Simulation summary

[DFT (r2SCAN)] Zr3CoZn [Pnn2]: highest magnetic moment on any atom = 1.17 μB, μ0M = 0.00 T, absolute value of the spin polarization at EF = 0.00 %, energy of the lowest non-ferromagnetic order relative to the ferromagnetic state = -35 meV per magnetic atom
[r2SCAN+rVV10] LaMg2MnGaP4 [Pnma]: formation energy from the elements = -0.8 eV/atom
[diffusion Monte Carlo on cohesion (with LDA's fixed nodes)] BaSrZr2O6 [Imm2]: DMC cohesive energy = 6.76 eV/atom
[DFT (r2SCAN)] TaMo2N3 [P-6m2]: formation energy from the elements = -0.8 eV/atom
[r2SCAN+rVV10] ordered Ge0.4Si0.6Se [C222]: formation energy from the elements = -0.3 eV/atom
[r2SCAN+rVV10] LiZnIn3Bi4 [P-42m]: shear elastic modulus = 18 GPa, Young's modulus E = 46 GPa
[DFT (r2SCAN)] Ni6ZnSn [P-6m2]: bulk modulus = 184 GPa
[r2SCAN+rVV10] MgTaNb2S6 [C2221], no spin: formation energy from the elements = -1.4 eV/atom